With HSE06//r2SCAN+rVV10, we obtain for originally adsorbate-free amorphous InGaZnO₄ following an uptake of 7.7 HF per nm² (periodic surface cell, 1.16 nm² in area) (remark: a rebuilt layer, which a real surface needn't reach; one patch of a glass that a learned potential made) a valence-band maximum (VBM) of the upper half-slab on the absolute vacuum scale of -8.00 eV and a LUMO level of the upper half of the slab relative to vacuum of -3.73 eV.
Calculations on the reaction Br* + H* → HBr(g) (recombinative desorption) at an atom of a step's edge and a top atom bonded to it (Si-Br and C-H) on otherwise H-covered 4H-SiC(000-1) with bilayer steps (2.62 nm² cell) with r2SCAN+rVV10 yield a zero-point vibrational energy (ZPVE) correction to the reaction energy for forming the separated products of -0.17 eV.
Calculations on cubic CoSi₂ [No. 225] (Co-rich by 0.2 at.%) with r2SCAN + transition-state theory with r2SCAN vibrations (remark: this method missed its lab check on diffusion in compounds; a lower path may exist) yield an Ea(Df.u., 300 °C) for net transport of whole formula units, non-tracer of 4.02 eV and an activation volume for net-transport (non-tracer) diffusion of whole formula units of 1.21 atomic volumes.
With r2SCAN-D4/SMD//B3LYP-D4, we obtain for the conversion of HF and GeHF₂(GeH₃) to GeF₃(GeH₃) and H₂ in an aqueous medium (1 M undissociated species in pure water, implicit solvent only) (remark: checked against only a few measurements; the continuum hydrates HF too weakly) a free energy of reaction ΔGr (T = 25 °C) of -55.5 kJ/mol.
With CCSD(T)//ωB97X-D3(BJ), we obtain for gaseous IrOF (name: fluorooxoiridium) (remark: not checked against measurements) an IP_vert of 10.67 eV, an adiabatic ionisation energy of 10.69 eV, an EA_v of 1.97 eV, an adiabatic electron affinity of 2.38 eV and a vertical detachment energy (VDE) of the anion of 2.50 eV.
Calculations on the gas-phase reaction Sr(NEt2)2 → Sr(NEt2) + NEt2 with ωB97M-V//PBE0-D3(BJ) (remark: not checked against measurements) yield a BDE_298 of 269.1 kJ/mol, a Gibbs energy change on reaction at 298 K and 1 bar of 220 kJ/mol, a Gibbs energy change on reaction at 500 K and 1 bar of 183 kJ/mol and a Gibbs energy change on reaction at 700 K and 1 bar of 147 kJ/mol.
Calculations on an N atom (bonded to 4 Ga at 1.94 to 1.96 Å; 6.3 Å into the GaN from the interface) in a stack of Si₃N₄ layer on the (11̄00) surface of GaN with hybrid DFT (HSE06) (remark: one small model of the interface) yield a q_N (IAO, ground state) of -0.85 e.
With HISS, we obtain for P on the O site in sapphire (Al₂O₃) (net magnetization 1 μB (q = 0), 0 μB (q = -1)) (remark: such barriers missed their lab check, and real ones can be far lower) a classical e⁻ capture barrier (CCD curve crossing, q_initial = 0) of 1.97 eV and a Marcus-theory energy barrier to electron capture, initial charge 0 of 2.00 eV.